Calculated properties

| crystal | space group | system | functional | remark | result | measured |
|---|---|---|---|---|---|---|
| MoReS4 | P-6m2, #187 | - | DFT-LDA | - | N(E) within ~0.2 eV of EF 0.558 states/eV per atom | - |
| Fe4N | R-3m, #166 | - | DFT-LDA | doubtful: it includes the strain energy of another functional's geometry | formation energy from the elements -0.08 eV atom⁻¹ | Fe4N (Pm-3m): formation enthalpy = -10.67 kJ/mol (298 K) |
| Ba3ZrTi2O9 | P4mm | -2.4% biaxial strain in the (001) plane | CHGNet 0.3.0 (machine-learned potential) | - | V/N 14.1 A^3/atom | - |
| Hf2ZrTi2N5 | I4/mmm, #139 | -0.75% equibiaxial strain in (001) | DFT (PBEsol) | - | V/N 10.6 A^3/atom | - |
| BaSrHfTiO6 | F-43m | - | RPBE | - | V/N 13.9 A^3/atom | - |
| Zr2Ni | I4/mcm, #140 | - | RPBE | - | N(E) within ~0.2 eV of EF 1.023 states/eV per atom | - |
| L12 Fe3Ga | Pm-3m | +1.5% biaxial strain in the (001) plane | DFT (PBEsol) | - | N(E) within ~0.2 eV of EF 0.506 states/eV per atom; avg. Fermi velocity vF 2.686 10⁵ m/s; spin polarisation near the Fermi level -16.30 %; max. atomic spin moment ms 2.339 Bohr magnetons; elastic strain energy 1.104 meV per atom; average in-plane stress (σxx + σyy)/2 (tensile > 0) 1.063 GPa | unstrained Fe3Ga (Fm-3m): ordered moment = 2.18 μB (for Fe, 298 K, site D) |
| Cd2HgCl6 | Immm, #71 | - | DFT (PBEsol) | - | electron effective mass 0.29 m₀ | - |
| Ga3AlN4 | P-43m, #215 | -0.5% uniaxial strain parallel to [111] | SevenNet-0+D3(BJ) (machine-learned potential) | - | V/N 11.2 A^3/atom | - |
| SbP4TaO10 | Pc, #7 | - | DFT (PBE) | - | Hill shear modulus 18.85 GPa; Hill-averaged Young's modulus 48.66 GPa | - |
| GeSi2 | Cm | +1.6% uniaxial strain along [010] | GFN1-xTB (tight binding) | - | harmonic mean of the directional hole effective masses 0.382 m₀; elastic strain energy 1.880 meV per atom; uniaxial stress (tension positive) 1.534 GPa | - |
| Cs2HgO2 | I4/mmm, #139 | ε_biax = +2% in the (001) plane, all other strains zero | PET-MAD-S 1.6 (machine-learned potential) | - | elastic strain energy 3.022 meV per atom; average in-plane stress (σxx + σyy)/2 (tensile > 0) 0.803 GPa | - |